Computed values

| Compound | Case | Method | Remark | Result |
|---|---|---|---|---|
| Si-terminated TaSi2(10-12) with one Ta atom 1.2 Å below the surface replaced by Sb | off-site relaxation of Sb | rev-vdW-DF2 | this method missed its lab check on pure metals; reference state: metastable, as a structure with a displaced host atom lies lower | E_seg (vs. equivalent site 4.2 Å deep, negative when this site is preferred) -3.46 eV |
| Ru-doped Ti(0001) (one substitutional dopant, site 2.2 Å below the surface) | - | RPBE on rescaled rev-vdW-DF2 geometries | the same calculation in rev-vdW-DF2 missed its lab check on pure metals; magnetic, but relaxed without spin; run without spin, though it may be magnetic; a whole plane shifted sideways, so it may depend on the slab's size | substitutional energy of Ru at the Ti site (μ_Ru and μ_Ti from the pure solids) -0.49 eV; E_seg (vs. equivalent site 4.5 Å deep, negative when this site is preferred) -0.05 eV |
| OH/H-terminated Ge(100)-(2×1) (one of each per dimer, all OH on the same side of the dimer row) | band of the Hf-Cl stretch of Cl bonded to Hf (the higher in wavenumber of 2 such; one mode per cell) at the reacting site after the step O-H* + HfCl4 → O-HfCl3* + HCl, slab model with a cell area of 1.3 nm² | PBEsol | the product may have lower forms | mean internuclear distance r of the bonds taking part in the stretch 2.328 Å |
| amorphous Si3N4 with 4.3 NH2 and 4.3 NH per nm² | tetrakis(dimethylamido)hafnium adsorbed on a full inhibitor layer of 1,2,4-triazole (bound by triazole + NH2* → C2H2N3* + NH3; 3.4 per nm²), less one molecule per cell,, 1.16 nm² cell | transition-state theory on rev-vdW-DF2//r²SCAN+rVV10 | not checked against measurements; one patch of a glass that a learned potential made; the slab has a lower form; with estimated vibrations | molecular desorption activation energy from the local Arrhenius slope at 250 °C 0.99 eV; lg(k_des/s⁻¹), molecular desorption, T = 150 °C 10.6; lg(k_des/s⁻¹), molecular desorption, T = 250 °C 12.9 |